Formula  Symmetry  System  Method  Integrated spin density summed over all Al sites [electrons]  Integrated spin density summed over all Li sites [electrons]  Integrated spin density summed over all N sites [electrons]  Integrated spin density summed over all Si sites [electrons]
wurtzite AlN  P63mc  Li on Al's site next to Si on Al's site, charge 0, spin 1/2, about C1 symmetry  r²SCAN on HSE06 geometries  0.00  0.02  0.98  0.00